Calculated properties

Within PBEsol, a tin dopant on a germanium site (Sn(Ge)) in PtZrGe (P63mc) (1 of 12 replaced) is found to have a density of states within about 0.4 eV of the Fermi energy of 0.261 states/eV per atom.